| formula | symmetry | case | method | remark | magnetization M [μ_B/atom] |
|---|---|---|---|---|---|
| DySI | Pmmn, No. 59 | isolated sheet, 1 monolayer | LDA | not the ground state | 1.67 |